Calculated properties

Compound & Symmetry & Functional & Result \\
\hline
CoSi4 & I4/mmm & r2SCAN & interband ε$_{2}$ averaged over 800–2500 nm 28 \\
monoclinic Ba$_{5}$GaAt$_{5}$ & C2/m, #12 & r2SCAN+rVV10 & DOS(E$_{F}$) (with SOC) 0.12 per eV per atom \\
tetragonal EuMg$_{2}$H$_{6}$ & P4/mmm, #123 & HSE06 & computed smallest valence-to-conduction band separation at the same k-point 1.53 eV \\
tetragonal BaGd$_{2}$Mn$_{2}$O$_{7}$ & P4$_{2}$/mnm, #136 & HSE06 & size of the largest magnetic moment inside any gadolinium atomic sphere 6.84 μB; size of the largest magnetic moment inside any manganese atomic sphere 3.51 μB \\
monoclinic Ba$_{6}$SbP$_{2}$I$_{3}$ & C2/m, #12 & r2SCAN+rVV10 & shortest Ba–P bond length 3.21 Å; shortest Ba–Sb bond length 3.38 Å; shortest Ba–I bond length 3.60 Å \\
Sr2Pd6InGe & C2/m & r2SCAN & elastic constant C$_{11}$ 110 GPa; elastic constant C$_{12}$ 61.9 GPa; elastic constant C$_{13}$ 57.8 GPa; elastic constant C$_{22}$ 119 GPa; elastic constant C$_{23}$ 54.6 GPa; elastic constant C$_{33}$ 106 GPa \\
rhombohedral SrMgAgAu & R3m, #160 & r2SCAN & B$_{0}$ 44 GPa \\
monoclinic Ca$_{2}$MgUS$_{6}$ & P2$_{1}$/c, #14 & r2SCAN & calcium electric field gradient (V$_{zz}$) -1.73 ×10²¹ V/m²; η$_{Q}$(Ca) 0.84; Ca quadrupolar coupling magnitude 1.71 MHz; maximum calcium nuclear quadrupole resonance (NQR) frequency 0.339 MHz; magnesium electric field gradient (V$_{zz}$) 0.27 ×10²¹ V/m²; η$_{Q}$(Mg) 0.77 \\
monoclinic SrAl$_{2}$TeO$_{6}$ & C2/c, #15 & r2SCAN & dE_g/dP 10.6 meV/GPa; computed band gap volume deformation potential -0.75 eV; computed direct band gap deformation potential ∂E$_{g}$,dir/∂ln V -0.78 eV; inverse volume compressibility 70.9 GPa \\
Pd2NdSi2 & I4/mmm & r2SCAN & elastic constant C$_{11}$ 214 GPa; elastic constant C$_{12}$ 70.9 GPa; elastic constant C$_{13}$ 110 GPa; elastic constant C$_{33}$ 219 GPa; elastic constant C$_{44}$ 75.7 GPa; elastic constant C$_{66}$ 49.8 GPa \\
BaAu2ZnSn & I-4m2 & r2SCAN & mean Bader charge on barium atoms 1.34 e; mean Bader charge on gold atoms -1.00 e; mean Bader charge on zinc atoms 0.31 e; mean Bader charge on tin atoms 0.33 e \\
NaGdRhH6 & F-43m & r2SCAN & bare plasma frequency ω$_{pl}$ 2.80 eV; root mean square (RMS) electron velocity on the Fermi surface 4.11 ×10⁵ m/s; ρλ 26.2 ×10⁻¹⁶ Ω m² \\